non-crystalline Ga-Zn oxide of metal composition Ga:Zn = 1:5, Zn atom (neighbours O at 1.87, 1.94 and 2.02 Å; nearest metal Zn at 2.65 Å; 2.05 Å from the defect) at an O vacancy (charge +1; the missing O was bonded to 1 Ga and 3 Zn; nearest metals Zn at 1.4 Å, Zn at 2.1 Å, Zn at 2.2 Å, Ga at 2.3 Å and Zn at 3.4 Å) | LAK on r²SCAN geometries (remark: not checked against measurements; a learned potential made the glass; the isotropic part lacks core polarization; this form is never the stable one in HSE06) | isotropic ⁶⁷Zn hyperfine coupling 171 MHz | principal ⁶⁷Zn hyperfine value (smallest in size) 158 MHz | principal ⁶⁷Zn hyperfine value (middle in size) 161 MHz | principal ⁶⁷Zn hyperfine value (largest in size) 193 MHz
InGaZnO₄ with an amorphous structure, Zn atom (neighbours O at 1.94, 1.95, 1.97 and 2.05 Å; nearest metal Ga at 3.07 Å; 2.74 Å from the defect) at interstitial H (charge 0; as H on metal; nearest metals Zn at 1.8 Å, Zn at 2.7 Å, Ga at 3.0 Å, Ga at 3.3 Å and Ga at 3.3 Å) | LAK on r²SCAN geometries (remark: a learned potential made the glass; the isotropic part lacks core polarization; this form is never the stable one in HSE06) | isotropic ⁶⁷Zn hyperfine coupling -5.9 MHz | principal ⁶⁷Zn hyperfine value (smallest in size) -5.5 MHz | principal ⁶⁷Zn hyperfine value (middle in size) -6.0 MHz | principal ⁶⁷Zn hyperfine value (largest in size) -6.3 MHz
non-crystalline Ga-Zn oxide of metal composition Ga:Zn = 1:1, Zn atom (neighbours O at 1.87, 1.89 and 2.02 Å; H at 1.90 Å; nearest metal Zn at 2.74 Å; 1.9 Å from the defect) at interstitial H (charge 0; as H on metal; nearest metals Zn at 1.8 Å, Zn at 1.9 Å, Zn at 2.2 Å, Zn at 2.6 Å and Zn at 2.8 Å) | LAK on r²SCAN geometries (remark: a learned potential made the glass; the structure isn't a minimum in HSE06; the isotropic part lacks core polarization; this form is never the stable one in HSE06) | isotropic ⁶⁷Zn hyperfine coupling -39.1 MHz | principal ⁶⁷Zn hyperfine value (smallest in size) -29.2 MHz | principal ⁶⁷Zn hyperfine value (middle in size) -37.4 MHz | principal ⁶⁷Zn hyperfine value (largest in size) -50.5 MHz
a-In–Ga–Zn–O with cation ratio In:Ga:Zn = 1:3:6, Zn atom (neighbours O at 1.96, 2.04, 2.12 and 2.19 Å; H at 1.70 Å; nearest metal Zn at 2.86 Å; 1.7 Å from the defect) at interstitial H (charge 0; as H on metal; nearest metals Zn at 1.7 Å, Zn at 1.7 Å, Zn at 2.6 Å, Zn at 3.3 Å and Ga at 3.4 Å) | HSE06 on r²SCAN geometries (remark: a learned potential made the glass; the structure isn't a minimum in HSE06; the isotropic part lacks core polarization; this form is never the stable one in HSE06) | isotropic ⁶⁷Zn hyperfine coupling 36.2 MHz | principal ⁶⁷Zn hyperfine value (smallest in size) 30.0 MHz | principal ⁶⁷Zn hyperfine value (middle in size) 33.1 MHz | principal ⁶⁷Zn hyperfine value (largest in size) 45.5 MHz